Computed values

| Crystal | Space group | Theory | Result |
|---|---|---|---|
| Ti4VIr5 | Pmmm | r2SCAN meta-GGA | average net Bader charge per Ti atom 1.53 e; average net Bader charge per V atom 1.25 e; average net Bader charge per Ir atom -1.47 e |
| La3IrGa3Sn2 | P-62m | r2SCAN meta-GGA | average net Bader charge per La atom 1.39 e; average net Bader charge per Ir atom -1.49 e; average net Bader charge per Ga atom -0.08 e; average net Bader charge per Sn atom -1.22 e |